{"compound": "nickel replacing one aluminum atom in the outermost layer of the (110) surface of RhAl terminated by aluminum and rhodium", "method": "rev-vdW-DF2", "height h of Ni above the top atoms of the bare surface [Å]": -0.09, "displacement Δr of Ni from its nominal lattice site [Å]": 0.09, "nearest-neighbor Ni–Rh distance [Å]": 2.61, "nearest-neighbor Ni–Al distance [Å]": 2.87, "net Bader charge of Ni [e]": 0.00, "largest shift in a host atom's position [Å]": 0.13}
{"compound": "Ni_Si defect 4.2 Å beneath the Si-terminated MnP-type RhSi(011) surface", "system": "cell edges b₀ < a₀ < c₀", "method": "rev-vdW-DF2", "height h of Ni above the top atoms of the bare surface [Å]": -4.25, "displacement Δr of Ni from its nominal lattice site [Å]": 0.23, "nearest-neighbor Ni–Si distance [Å]": 2.38, "nearest-neighbor Ni–Rh distance [Å]": 2.51, "net Bader charge of Ni [e]": -0.07, "largest shift in a host atom's position [Å]": 0.28}
{"compound": "substitutional Ni at a lattice site 4.5 Å below the stepped Rh(211) surface", "method": "rev-vdW-DF2", "height h of Ni above the top atoms of the bare surface [Å]": -4.56, "displacement Δr of Ni from its nominal lattice site [Å]": 0.01, "nearest-neighbor Ni–Rh distance [Å]": 2.65, "net Bader charge of Ni [e]": 0.17, "largest shift in a host atom's position [Å]": 0.04}
{"compound": "Ni in place of one Si atom 3.5 Å below the Ni-terminated δ-Ni2Si(100) surface", "system": "cell edges b₀ < a₀ < c₀", "method": "rev-vdW-DF2", "height h of Ni above the top atoms of the bare surface [Å]": -3.80, "displacement Δr of Ni from its nominal lattice site [Å]": 0.29, "distance from the Ni atom to its nearest Ni neighbor [Å]": 2.36, "nearest-neighbor Ni–Si distance [Å]": 2.82, "net Bader charge of Ni [e]": -0.05, "largest shift in a host atom's position [Å]": 0.27}